Simulation summary

| Formula | Space group | Theory | Remark | Calculated energy gap [eV] |
|---|---|---|---|---|
| K2 O5 Si2 | Cc | RPBE | it relaxed far from the starting structure | 4.3 |